(-111)-oriented monoclinic HfO2 after surface hydroxylation (2.3 × 10¹⁴ terminal and 2.3 × 10¹⁴ bridging OH groups/cm²), surface Hf atom (bonded to 6 O, and to N of the adsorbate; 1.8 Å below the adsorbate-free surface's top heavy atom) beside intact adsorbed tBuNH2, areal coverage of 0.76 per square nanometer
functional: PBEsol ΔSCF on r2SCAN+rVV10 geometries
remark: its lab check passed, but had no case like this; less sure for a transition metal in a compound
core-level Hf 4f7/2 binding-energy shift (relative to the substrate's own line): 0.12 eV